Simulation summary

BLYP predicts that Sc8C4N [R-3m] (remark: doubtful: the average over energy may be far from the value at the Fermi level itself, and can even change the other way) has a density of states within about 0.4 eV of the Fermi energy of 0.599 states/eV per atom.
GAM gives Mo substituting for Hf (14-fold site) in Hf6CoP2 [P31m] (1 in 18) a density of states within about 0.4 eV of the Fermi energy of 0.637 states/eV per atom.
vdW-DF-cx gives the La$_{Ba}$ defect in orthorhombic Ba$_2$Au$_4$Ga$_3$Sb [C222, No. 21] (1 of 6 replaced) a density of states within about 0.4 eV of the Fermi energy of 0.496 states/eV per atom.
HSE06 gives the neutral B$_{i}$ defect in hexagonal Ni$_6$InSn [P$\bar{6}$m2, No. 187] (supercell of 24 atoms) a density of states within about 0.4 eV of the Fermi energy of 0.364 states/eV per atom.
HISS predicts that Ag substituting for Pd (4-fold site) in Ba2YPd3Sb4 [C222] (1 in 9) has a density of states within about 0.4 eV of the Fermi energy of 0.220 states/eV per atom.
PBEsol predicts that a neutral Fe vacancy in BaFeSi3 [I4mm] (25-atom cell) has a density of states within about 0.4 eV of the Fermi energy of 0.585 states/eV per atom.
PBEsol predicts that Hf2ZrCo4Si4 [Immm] has a density of states within about 0.4 eV of the Fermi energy of 0.665 states/eV per atom.
r2SCAN gives the Bi$_{Sn}$ defect (site 6 of 7) in orthorhombic Sn$_7$Ge$_2$Si$_5$ [Imm2, No. 44] (1 of 14 replaced) a density of states within about 0.4 eV of the Fermi energy of 0.195 states/eV per atom.
rev-vdW-DF2 predicts that a neutral Se-on-S antisite in TaW3S2Se6 [P-6m2] (48-atom cell) has a density of states within about 0.4 eV of the Fermi energy of 0.184 states/eV per atom.
PBEsol predicts that the Ni$_{Pd}$ defect (4-fold site) in tetragonal Pd$_3$Te$_4$ [I4$_1$/amd, No. 141] (1 of 12 replaced) has a density of states within about 0.4 eV of the Fermi energy of 0.565 states/eV per atom.
BEEF-vdW gives Pb substituting for Sn in Pd5SnSe [P4/mmm] (1 in 4) a density of states within about 0.4 eV of the Fermi energy of 0.567 states/eV per atom.
r2SCAN+SOC gives the neutral Ag$_{i}$ defect in tetragonal Sr$_2$Ag$_4$In$_3$Al [P$\bar{4}$m2, No. 115] (supercell of 30 atoms) a density of states within about 0.4 eV of the Fermi energy of 0.444 states/eV per atom.
r2SCAN gives the Al$_{Si}$ defect in tetragonal Y$_3$Si$_2$ [P4/mbm, No. 127] (doped with 12.5% aluminum) a density of states within about 0.4 eV of the Fermi energy of 0.778 states/eV per atom.
r2SCAN predicts that the Sn$_{Sb}$ defect in cubic CoZnSb [F$\bar{4}$3m, No. 216] (1 of 8 replaced) has a density of states within about 0.4 eV of the Fermi energy of 0.712 states/eV per atom.
HSE06 predicts that the Si$_{Al}$ defect in MnCu$_2$Al Heusler alloy (doped with 25% silicon) (remark: doubtful: the k-mesh, or the interpolation on it, may be too coarse) has a density of states within about 0.4 eV of the Fermi energy of 0.267 states/eV per atom and a spin polarisation in the vicinity of the Fermi level of -5.69 %.
HSE06 predicts that the Lu$_{Y}$ defect (next to 2 Sb, 1 Sn and 3 Te) in rhombohedral Y$_8$SnSb$_3$Te$_4$ [R$\bar{3}$m, No. 166] (doped with 6.25% lutetium) has a density of states within about 0.4 eV of the Fermi energy of 0.283 states/eV per atom.